DFT results

Calculations on CoFeCr4S8 (F-43m) with r2SCAN yield a Co local moment of -2.30 Bohr magnetons, a Fe local moment of -3.25 Bohr magnetons and a Cr local moment of 2.69 Bohr magnetons.